First-principles data

r2SCAN+rVV10 gives orthorhombic Sr2CaBr6 (Pbcn, orthorhombic) a net spin moment of 0.00 μB per atom.
DFT-r2SCAN predicts that B20 cobalt monogermanide (P2_13, cubic) has a B_0 of 174 GPa.